At the ωB97M-V//ωB97X-D3(BJ) level, the gas-phase fragmentation [SnH3(NH2)]⁺ → [SnH3]⁺ + NH2 (remark: not checked against measurements) shows a D(0 K) of 1.92 eV.
According to r2SCAN-D4//ωB97X-D3(BJ), the gas-phase dissociative electron attachment e⁻ + WO(OMe)2 → W(OMe)2⁻ + O (remark: not checked against measurements) has a thermochemical threshold Eth(0 K) of 7.70 eV.
According to ωB97X-D3(BJ), the gas-phase insertion WOF4 + SiCl2 → WO(SiCl2F)F3 has a partial charge on the product's tungsten atom (Hirshfeld scheme) of 0.82 e and a partial charge on the product's silicon atom (Hirshfeld scheme) of 0.31 e.
According to rev-vdW-DF2, surface-bound IrO(acac) on Ir(111) (acac: acetylacetonate) has a net adsorbate charge (Bader partitioning of the electron density) of -0.38 e, a ΔΦ (after minus before adsorption) at one adsorbate per 1.03 nm² of -1.60 eV and an upper end of the adsorbate's harmonic vibrational spectrum of 3117 cm^-1.
At the HSE06+rVV10 on r2SCAN+rVV10 geometries level, single Ag atom on freestanding graphene with a V3 defect (remark: not checked against measurements; a trap on the path costs more to leave; leaving the opening costs more) shows an out-of-plane migration barrier through the layer from the landing site of 0.05 eV.
At the r2SCAN on HSE06 geometries level, Ga on Si's site in α-quartz SiO2 (space group P3221) (charge 0, spin 1/2, about C1 symmetry, nucleus: Ga with 4 O at 1.76 to 2.00 Å, part of the defect, 2.0 Å from the atom with the most spin) (remark: HSE06, which gave the structure, may spread the hole too far; the isotropic part lacks core polarization; in a test radical the isotropic part was over 25% off the all-electron value) shows an isotropic hyperfine parameter a(⁶⁹Ga) of -48.7 MHz and an axial hyperfine coupling constant b of ⁶⁹Ga (with A∥ = a + 2b) of -1.84 MHz.
According to r2SCAN-D4//ωB97X-D3(BJ), gaseous Ni(MeCp)⁻ (triplet, anion of: (methylcyclopentadienyl)nickel) (remark: the singlet is spin-contaminated, so the true gap is probably about twice this; a ground state's spin is unsure) has an electronic energy of the singlet state with respect to the triplet state of 0.16 eV.
According to r2SCAN+rVV10, Cu adatom on Cu(100), ε_biax = +1.5% (remark: this method missed its lab check on metal adatoms) has an energy change on adsorbing an isolated atom on the surface (negative if bound) of -3.454 eV.
According to r2SCAN meta-GGA, an O atom (bonded to 1 In, 1 Ga and 2 Zn; 3.69 Å from the defect) at an O vacancy (charge 0; the missing O was bonded to 3 In and 1 Zn; nearest metals In at 1.9 Å, In at 2.2 Å, Zn at 2.3 Å, In at 2.3 Å and Zn at 3.2 Å) in a-In–Ga–Zn–O with cation ratio In:Ga:Zn = 4:2:3 (remark: not checked against measurements; a learned potential made the glass; it may ionize in a larger cell; with the core hole its sign may differ) has an initial-state oxygen 1s core-electron binding energy minus its mean value in the film without defects of 0.89 eV and a ΔEB(O 1s, initial state) with respect to the same site in the defect-free cell of 0.00 eV.
According to PBEsol + Boltzmann transport with a constant relaxation time, Hf2Hg (space group I4/mmm) (r2SCAN-relaxed structure) (remark: the same calculation in r2SCAN missed its lab check on Hall coefficients for a constant mean free path; the lattice has imaginary phonons at 295 K in one or more functionals; the mean Hall coefficient's sign depends on the scattering that is assumed) has an ordinary low-field Hall coefficient RH for B ∥ a at 295 K (negative for electrons) of -0.827 ×10⁻¹⁰ m³/C, a low-field ordinary Hall coefficient RH at 295 K for B ∥ c of 0.419 ×10⁻¹⁰ m³/C and a 295 K ordinary Hall coeff. (low field, avg. over directions, − for electrons, + for holes) of -0.412 ×10⁻¹⁰ m³/C.
At the ωB97M-V//ωB97X-D3(BJ) level, the gas-phase dissociative ionization e⁻ + Ti(NH2)(NMe2)2 → Ti(NMe2)2⁺ + NH2 + 2 e⁻ (remark: not checked against measurements) shows a thermochemical threshold Eth(0 K) of 9.83 eV.
According to transition-state theory on ωB97M-V//PBE0-D3(BJ) with Lindemann falloff, the gas-phase reaction Al(N(CH3)2)Br2 → AlHBr2 + CH3NCH2 (remark: this method missed its lab check on main-group rates; the saddle lies below the separated products) has a log10(k_uni/s⁻¹) at 300 °C, 100 Pa N2 buffer gas of -1.8.